Calculated properties

When GaN (P63mc) is measured, the cohesive energy is 901 kJ/mol (heats of formation).
Task: estimate the AFQMC on cohesion (with the RPA's size correction) result for α-GaN.
Answer: cohesive energy from auxiliary-field quantum Monte Carlo 4.61 eV per atom and correlation share of E_coh 46 %

Q: What does AFQMC on cohesion (with the RPA's size correction) give for LiTlCl4 in C2/m?
A: The cohesive energy from auxiliary-field quantum Monte Carlo is 2.83 eV per atom and the correlation share of E_coh is 37.8 %.